AlCo₄Mn₃ [I4/mmm]; Meep, on r²SCAN; wire-grid polarizer extinction ratio at 193 nm: 13.3 dB; pass-axis transmittance of the wire grid at 193 nm: 26 %
Ni₂O₉V₄ [Cc]; r²SCAN+U, with HSE06's ε∞; total (electronic + ionic) dielectric constant: 26.1
SrCa3V4O12 [Pm]; r²SCAN+U+rVV10; largest atomic magnetic moment: 0.75 μB; J_s: 0.00 T; lowest energy among non-FM spin configurations, referenced to FM: -34 meV per magnetic atom
ordered Hg₀.₅Zn₀.₅O [R3̄m]; an optimally tuned hybrid with spin-orbit coupling; calculated energy band gap: 2.38 eV
Sr4SnO6 [R-3c]; r2SCAN meta-GGA; magnetization M: 0.00 μ_B/atom
α-WB [I41/amd], (112) surface; r2SCAN meta-GGA; work function: 4.78 eV
Ta4GaSi [P4/mcc], (111) surface; r2SCAN meta-GGA; γ_surf: 2.71 J m-2
1T-RhTe₂; the bands' velocities (r²SCAN, with PBEsol's spin-orbit correction); Drude plasma energy at the r2SCAN level, with any correction for the spin-orbit interaction: 4.65 eV
HfSbTi₂ [P4₂/mmc]; r2SCAN meta-GGA; current spin polarization P (majority minus minority): 12 %; smallest principal plasma frequency: 3.02 eV; largest principal plasma frequency: 3.05 eV; product of bulk resistivity and electron mean free path: 16.7 10⁻¹⁶ Ω m²; ρλ along the best axis: 16.7 10⁻¹⁶ Ω m²; (ρλ)_max (worst axis): 16.8 10⁻¹⁶ Ω m²
O₂₄Sb₁₄W [P1]; r²SCANh; total (electronic + ionic) dielectric constant: 9.1
dimorphite (As4S3) [Pnma]; DD-r²SCANH with spin-orbit coupling; E_g^dir − E_g (DD-r2SCANH): 0.07 eV
Mg₂S₃Zn [Cmc2₁], temperature: 600, bands: hse06, carriers: electrons, doping: 19; r²SCAN's bands fitted to HSE06's (with spin-orbit coupling); E_CBM − E_VBM of the bands used (HSE06+SOC): 4.22 eV
Ga₂SeTe₂ [Cc]; strained cells' stresses (r²SCAN+rVV10); longitudinal modulus used as AMSET input: 56 GPa
Fe₈Ga [I4/mmm]; OFR2; enthalpy of formation: -0.03 eV/atom
TcNi2 [Immm]; r2SCAN meta-GGA; volume: 11.6 A^3/atom
Sc3Mg2Zr [P4/mmm]; r2SCAN meta-GGA; calculated density: 3.21 g/cm3; formation energy with respect to competing phases: 10 meV per atom; E_coh: 3.56 eV/atom; density of states at the Fermi level: 0.82 per eV per atom
AlCuHg₂S₄ [I4̄]; Boltzmann equation in r²SCAN; coherence fraction κ_C/(κ_P + κ_C) at 300 K from r2SCAN BTE calculations: 13.32 %; ratio of κ_L in the most conductive direction to that in the least conductive at 300 K (Boltzmann transport, r²SCAN): 1.04; lattice contribution to the thermal conductivity along the least conducting axis at 300 K, calculated by solving the BTE with the r²SCAN functional: 0.87 W/mK; average phonon linewidth-to-frequency ratio at 300 K from the Boltzmann transport equation with r2SCAN: 4.64 %; r2SCAN BTE lattice thermal conductivity at 300 K, averaged over x, y and z: 0.88 W/mK
BCo₂Nb [Pnma]; r2SCAN meta-GGA (remark: only rough, in a semimetal); second-highest principal plasma energy divided by the highest: 0.82
MoRe₅Ti₄(112) surface [P4/mmm]; r2SCAN meta-GGA; work function: 4.35 eV
O₈SnV₃ [P1], temperature: 300, mass of: Sn, mass: 50.9; Boltzmann equation in the hybrid HSE06, with Sn's mass set to 50.9; HSE06-BTE average phonon linewidth normalized by frequency at 300 K with mass substitution on one element: 1.29 %; proportion of lattice thermal conductivity due to interband phonon tunnelling at 300 K (Boltzmann transport, HSE06, modified mass for one element): 4.11 %; four-phonon scattering fraction for heat-carrying phonons at 300 K (BTE, HSE06, one element's mass changed): 2.6 %; MFP above which phonons carry half of the heat at 300 K (HSE06 Boltzmann transport, mass of one element altered): 37.3 nm
BaIn₅Ir₂ [Immm]; r2SCAN meta-GGA; volume: 24.4 A^3/atom
N₂NaTa [R3̄m], gap: HSE06, wavelength: 589, thickness: 500; r²SCAN with independent particles and HSE06's gap, where absorption reaches 1 per μm (remark: by direct transitions alone, 0.65 eV above the indirect gap); optical absorption edge taken at α = 1 μm⁻¹: 2.94 eV
NaSrVF6 [P212121]; derived from displacements and Berry phases for the dielectric response (r²SCAN+U); mean polar phonon frequency: 90 cm⁻¹
ordered Ge₀.₁₂₅Si₀.₈₇₅ [P4̄3m]; r2SCAN meta-GGA; phonon thermal conductivity κ_ph in the direction where it is highest, from the Boltzmann equation with r2SCAN at 300 K: 68.61 W/mK; lattice thermal conductivity enhancement on isotopic purification at 300 K (r2SCAN): 11.4 %
Ge₂Hf₃ [P4/mbm]; r2SCAN meta-GGA; magnetization M: 0.00 μ_B/atom
perovskite CaO₃Rh; r2SCAN meta-GGA; shear elastic modulus: 76 GPa; Young's modulus (Y): 201 GPa
diamond cubic Si [Fd3̄m]; time-dependent LDA; main peak position of the TDDFT energy-loss function: 16.7 eV
CdZnSi2As4 [I-4]; r²SCAN+rVV10; phonon thermal conductivity κ_ph in the direction where it is highest, from the Boltzmann equation with r2SCAN at 300 K: 11.87 W/mK
PrSmTe₃ [Pnma]; r2SCAN meta-GGA; shear elastic modulus: 28 GPa; Young's modulus (Y): 73 GPa
Mg₃MoN₄ [Pmn2₁]; r2SCAN meta-GGA; lattice thermal conductivity along the a axis at 300 K from the Boltzmann transport equation with r2SCAN: 41.26 W/mK; b-axis lattice thermal conductivity at 300 K from the Boltzmann transport equation with r2SCAN: 34.03 W/mK; κ_ph ∥ c (300 K, BTE, r2SCAN): 43.18 W/mK; phonon mean free path at which the normalized cumulative κ_L reaches 0.5 (BTE with r2SCAN, T = 300 K): 146.1 nm; direction-averaged phonon thermal conductivity of the isotopically pure crystal at 300 K from the Boltzmann transport equation with r2SCAN: 42.53 W/mK; fractional four-phonon contribution to the inverse lifetime of heat-carrying phonons at 300 K from Boltzmann transport theory at the r2SCAN level: 2.0 %
NdMnO3 [Pnma]; r²SCAN+U (remark: 4f moments left out); magnetization M: 0.80 μ_B/atom
Sn₄Sr [Cmcm]; Ziman's formula (on r²SCAN's electron-phonon coupling, with PBEsol's spin-orbit correction); d ln ρ_e-ph/dT at T = 300 K (r2SCAN, SOC-corrected where applicable): 0.339 % per K